Simulation summary

Calculations on N replacing O, plus added H, near the interface of an amorphous Al2O3 layer on amorphous In3GaZn2O8 (a-In3GaZn2O8 side of interface 1, d = 2.4 Å) with hybrid DFT (HSE06) (remark: one site in one model; a metastable level; the glass itself may hold the carrier; the passivant doesn't stay bonded at the defect; this method missed its lab check) yield a transition level above valence band of amorphous In3GaZn2O8 (+1/0) of 0.49 eV.
With TASK, we obtain for Hf-site Si near the a-HfO2/a-In3GaZn2O8 interface (distance to interface 1 = 0.2 Å, in a-In3GaZn2O8, O coordination number 6) (remark: one site in one model; one charge is only metastable; the glass itself may hold the carrier; includes a wider rearrangement of the stack; the same calculation in HSE06 missed its lab check) a transition level above valence band of amorphous In3GaZn2O8 (+1/0) of -0.42 eV.